DFT results

| compound | symmetry | case | theory | remark | result |
|---|---|---|---|---|---|
| RuSi (ruthenium monosilicide) | Pm3̄m | free-standing (100) nanofilm (thickness 3.06 nm), 21-atomic-layer slab, Si termination on both surfaces, 300 K, current ∥ [010], atomic-sphere projection | DFT (r2SCAN) | - | share of the ballistic conductance (layer 7 from the top, Si) 1.9 %; share of the ballistic conductance (layer 8 from the top, Ru) 4.2 %; share of the ballistic conductance (layer 9 from the top, Si) 2.0 %; share of the ballistic conductance (layer 10 from the top, Ru) 4.2 %; share of the ballistic conductance (layer 11 from the top, Si) 1.8 % |
| PtAl | P213 | free-standing 1.22 nm thick (100) film, 10 atomic layers, both faces Al/Pt-terminated and cut 0.92 Å above the next Al/Pt layer, with 4.2 Cl atoms/nm² adsorbed in an ordered layer on the top face, 300 K, current along the more conductive in-plane <100> axis, by projection on atomic spheres | DFT (r2SCAN) | - | share of the ballistic conductance (layer 6 from the top, Al/Pt) 7.6 %; share of the ballistic conductance (layer 7 from the top, Al/Pt) 8.9 %; share of the ballistic conductance (layer 8 from the top, Al/Pt) 7.7 %; share of the ballistic conductance (layer 9 from the top, Al/Pt) 12.2 %; share of the ballistic conductance (layer 10 from the top, Al/Pt) 11.7 % |
| ScAl | Pm3̄m | free-standing (100) nanofilm (thickness 2.87 nm), 17-atomic-layer slab, Al termination on both surfaces, 300 K, current ∥ [010], atomic-sphere projection | DFT (r2SCAN) | - | share of the ballistic conductance (layer 7 from the top, Al) 0.9 %; share of the ballistic conductance (layer 8 from the top, Sc) 10.4 %; share of the ballistic conductance (layer 9 from the top, Al) 0.9 % |
| Cu₃Al | Pmmn | free-standing (100) nanofilm (thickness 0.84 nm), with the a axis shorter than b, 4 atomic layers, 300 K, current along [001], by projection on atomic spheres | DFT (r2SCAN) | - | share of the ballistic conductance (layer 1 from the top, Al/Cu) 26.2 %; share of the ballistic conductance (layer 2 from the top, Al/Cu) 23.8 % |
| Ti (titanium) | P6₃/mmc | free-standing (101̄0) nanofilm (thickness 0.76 nm), 6-atomic-layer slab, both surfaces Ti-terminated and cut 0.85 Å above the next layer, T = 300 K, transport along [12̄10], projected onto atomic spheres | DFT (r2SCAN) | a lower magnetic state may have been missed; the relaxation wasn't fully converged; magnetic here, unlike the bulk, perhaps spuriously; functionals differ widely on its moments | share of the ballistic conductance (layer 1 from the top) 22.2 %; share of the ballistic conductance (layer 2 from the top) 16.1 %; share of the ballistic conductance (layer 3 from the top) 11.6 % |
| MoP (molybdenum monophosphide) | P6̄m2 | free-standing (112̄0) nanofilm (thickness 0.65 nm), 4 layers of atoms, upper face decorated with ordered nitrogen adatoms (5.6 nm⁻²), J ∥ [0001], T = 300 K, decomposed by projected weight in spheres around the atoms | DFT (r2SCAN) | magnetic here, unlike the bulk, perhaps spuriously; functionals differ widely on its moments | share of the ballistic conductance (on the adsorbed N) 2.6 %; share of the ballistic conductance (layer 1 from the top, Mo/P) 24.8 %; share of the ballistic conductance (layer 2 from the top, Mo/P) 20.5 %; share of the ballistic conductance (layer 3 from the top, Mo/P) 20.8 %; share of the ballistic conductance (layer 4 from the top, Mo/P) 31.4 % |
| Ta2Si | I4/mcm | free-standing 0.98 nm diameter [001] nanowire, 24 atoms per repeat, as Ta16Si8, 300 K, current along the wire, by projection on atomic spheres | DFT (r2SCAN) | partly reconstructed from the ideal cut; magnetic here, unlike the bulk, perhaps spuriously; functionals differ widely on its moments | share of the ballistic conductance (on the undercoordinated atoms) 80.0 % |
| Al₃Zr (zirconium trialuminide) | I4/mmm | free-standing (001) nanofilm (thickness 2.8 nm), D0₂₃, 19 layers, double-sided Al termination with the cleavage plane 2.14 Å above the next Al/Zr layer, 300 K, conduction along [010], sphere-projected per atom | DFT (r2SCAN) | - | share of the ballistic conductance (layer 7 from the top, Al) 2.3 %; share of the ballistic conductance (layer 8 from the top, Al) 1.2 %; share of the ballistic conductance (layer 9 from the top, Zr) 10.1 %; share of the ballistic conductance (layer 10 from the top, Al) 2.2 % |